* hydroxylated monoclinic HfO2(-111), with 2.3 terminal OH and 2.3 bridging OH per nm², Si atom (in C3H9Si; bonded to 3 C, and to O of the surface) of reacted SiMe3(OMe) (split into C3H9Si (on O) and CH3O (on Hf)), coverage 0.76 per nm²: HSE06 ΔSCF on r2SCAN+rVV10 geometries (remark: its lab check passed, but had no case like this; other products may be lower) core-level Si 2p3/2 binding energy (from the vacuum level of the adsorbate-free surface, calibrated to one measured line) 106.24 eV
* (111)-oriented CoSi$_2$ with a bare surface ending in the atomic planes Si, Co, Si, surface Si atom (bonded to 4 Co and 2 Si, and to Zr of the adsorbate; 1.5 Å below the adsorbate-free surface's top heavy atom) beside reacted ZrCl4 (split into Cl3Zr (on Co and Si) and Cl (on Co and Si)), θ = 0.91 nm⁻²: RPBE ΔSCF on r2SCAN+rVV10 geometries (remark: its lab check passed, but had no case like this; other products may be lower) core-level Si 2p3/2 binding energy (from the Fermi level, calibrated to one measured line) 99.45 eV, core-level Si 2p3/2 binding-energy shift (relative to the substrate's own line) -0.05 eV
* clean Si(100)-p(2×2) surface with asymmetric dimers, surface Si atom (bonded to 3 Si, and to Si of the adsorbate; 0.3 Å below the adsorbate-free surface's top heavy atom) beside reacted Si2Cl6 (split into Cl5Si2 (on Si) and Cl (on Si)), θ = 0.85 nm⁻²: PBEsol ΔSCF on r2SCAN+rVV10 geometries (remark: its lab check passed, but had no case like this; other products may be lower) core-level Si 2p3/2 binding energy (from the vacuum level of the adsorbate-free surface, calibrated to one measured line) 104.60 eV, core-level Si 2p3/2 binding-energy shift (relative to the substrate's own line) 0.26 eV
* α-quartz SiO$_2$(0001) with a geminal silanol density of 9.7 nm⁻², surface Si atom (bonded to 4 O; 2.8 Å below the surface's top heavy atom; one of 7 alike): PBEsol ΔSCF on r2SCAN+rVV10 geometries (remark: its lab check passed, but had no case like this) core-level Si 2p3/2 binding energy (from the vacuum level, calibrated to one measured line) 108.48 eV, core-level Si 2p3/2 binding-energy shift (relative to the substrate's own line) 0.05 eV
* amorphous Si$_3$N$_4$ with areal densities of 4.3 × 10¹⁴ NH$_2$/cm² and 4.3 × 10¹⁴ NH/cm², Si atom (bonded to 3 Cl and Si, and to N of the surface) of intact adsorbed Si2Cl6, θ = 0.86 nm⁻²: HSE06 ΔSCF on r2SCAN+rVV10 geometries (remark: its lab check passed, but had no case like this; one small patch, and a learned potential made the glass; the surface is metastable, as it has a lower form) core-level Si 2p3/2 binding energy (from the vacuum level of the adsorbate-free surface, calibrated to one measured line) 106.77 eV, core-level Si 2p3/2 binding-energy shift (relative to the substrate's own line) 1.50 eV
* bare monoclinic ZrO2(-111), Si atom (in F3Si; bonded to 3 F, and to O of the surface) of reacted SiF4 (split into F3Si (on O and Zr) and F (on Zr)), coverage 0.75 per nm²: r2SCAN ΔSCF on r2SCAN+rVV10 geometries (remark: its lab check passed, but had no case like this; other products may be lower) core-level Si 2p3/2 binding energy (from the vacuum level of the adsorbate-free surface, calibrated to one measured line) 109.47 eV
* bare Mo(110) surface, Si atom (bonded to 2 H, and to 3 Mo of the surface) of intact adsorbed SiH4, θ = 0.89 nm⁻²: r2SCAN ΔSCF on r2SCAN+rVV10 geometries (remark: its lab check passed, but had no case like this; partly dissociated, with a bond stretched by over 18%; at best metastable, as a reacted form is lower) core-level Si 2p3/2 binding energy (from the Fermi level, calibrated to one measured line) 100.09 eV
* amorphous Si2N2O with 1.7 NH2, 3.4 OH and 3.4 NH per nm², surface Si atom (bonded to O and 3 N; 2.1 Å below the surface's top heavy atom): r2SCAN ΔSCF on r2SCAN+rVV10 geometries (remark: its lab check passed, but had no case like this; one small patch, and a learned potential made the glass; the surface is metastable, as it has a lower form) core-level Si 2p3/2 binding energy (from the vacuum level, calibrated to one measured line) 107.15 eV, core-level Si 2p3/2 binding-energy shift (relative to the substrate's own line) 0.49 eV, initial-state part of the Si 2p3/2 shift (relative to the substrate's own line) 0.37 eV, final-state (screening) part of the Si 2p3/2 shift (relative to the substrate's own line) 0.12 eV
* bare NiSi (010) substrate (Pnma axes, b < a, c), surface Si atom (bonded to 4 Ni and Si, and to Cl of the adsorbate; 0.1 Å above the adsorbate-free surface's top heavy atom) beside reacted WOCl4 (split into Cl3OW (on Ni and Si) and Cl (on Si)), θ = 0.89 nm⁻²: r2SCAN ΔSCF on r2SCAN+rVV10 geometries (remark: its lab check passed, but had no case like this; the thin slab distorts; the surface is metastable, as it has a lower form; other products may be lower) core-level Si 2p3/2 binding energy (from the Fermi level, calibrated to one measured line) 99.79 eV, core-level Si 2p3/2 binding-energy shift (relative to the substrate's own line) 0.23 eV, initial-state part of the Si 2p3/2 shift (relative to the substrate's own line) 0.16 eV, final-state (screening) part of the Si 2p3/2 shift (relative to the substrate's own line) 0.07 eV
* a-InGaZnO$_4$ (6.9 OH/nm²), Si atom (bonded to H and 3 Cl, and to O of the surface) of intact adsorbed SiHCl3, θ = 0.86 nm⁻²: HSE06 ΔSCF on r2SCAN+rVV10 geometries (remark: its lab check passed, but had no case like this; one small patch, and a learned potential made the glass; the surface is metastable, as it has a lower form; at best metastable, as a reacted form is lower; a bond of the surface opens) core-level Si 2p3/2 binding energy (from the vacuum level of the adsorbate-free surface, calibrated to one measured line) 107.43 eV
* bare Ir(111) surface, Si atom (in Cl3Si; bonded to 3 Cl, and to Ir of the surface) of reacted Si2Cl6 (split into Cl2Si (on Ir), Cl3Si (on Ir) and Cl (on Ir)), θ = 0.98 nm⁻²: PBEsol ΔSCF on r2SCAN+rVV10 geometries (remark: its lab check passed, but had no case like this; other products may be lower) core-level Si 2p3/2 binding energy (from the Fermi level, calibrated to one measured line) 101.32 eV
* MgO with a hydroxylated (111) face carrying bridging OH at an areal density of 13.1 nm⁻², Si atom (bonded to 4 Cl, and to O of the surface) of intact adsorbed SiCl4, θ = 1.09 nm⁻²: HSE06 ΔSCF on r2SCAN+rVV10 geometries (remark: its lab check passed, but had no case like this; a bond of the surface opens) core-level Si 2p3/2 binding energy (from the vacuum level of the adsorbate-free surface, calibrated to one measured line) 106.38 eV
* clean (110)-oriented RuAl surface, Si atom (bonded to 2 H, and to 2 Ru and 2 Al of the surface) of intact adsorbed SiH3, θ = 1.00 nm⁻²: RPBE ΔSCF on r2SCAN+rVV10 geometries (remark: its lab check passed, but had no case like this; partly dissociated, with a bond stretched by over 18%; at best metastable, as a reacted form is lower) core-level Si 2p3/2 binding energy (from the Fermi level, calibrated to one measured line) 99.49 eV
* gaseous silicon tetrabromide (SiBr4), Si atom (bonded to 4 Br), molecule in vacuo: PBEsol ΔSCF on r2SCAN+rVV10 geometries core-level Si 2p3/2 binding energy (from the vacuum level, calibrated to one measured line) 109.48 eV, core-level Si 2p3/2 binding-energy shift (relative to Si bonded to 4 H in gaseous SiH4) 2.38 eV
* bare W(110) surface, Si atom (in C2H6Si; bonded to 2 C, and to 3 W of the surface) of the adsorbed product of the step SiMe3* → SiMe2* + Me* (earlier: SiMe3(NMe2) dissociates at its bond to NMe2), θ = 0.88 nm⁻²: r2SCAN ΔSCF on r2SCAN+rVV10 geometries (remark: its lab check passed, but had no case like this; the product may have lower forms) core-level Si 2p3/2 binding energy (from the Fermi level, calibrated to one measured line) 99.33 eV
* bare TiSi$_2$ (001) substrate (C54 phase), surface Si atom (bonded to H, Si and 4 Ti; level with the adsorbate-free surface's top heavy atom) beside reacted AsH3 (split into AsH2 (on Si and Ti) and H (on Si and Ti)), θ = 0.64 nm⁻²: RPBE ΔSCF on r2SCAN+rVV10 geometries (remark: its lab check passed, but had no case like this; the thin slab distorts; the surface is metastable, as it has a lower form; other products may be lower) core-level Si 2p3/2 binding energy (from the Fermi level, calibrated to one measured line) 99.52 eV, core-level Si 2p3/2 binding-energy shift (relative to the substrate's own line) 0.44 eV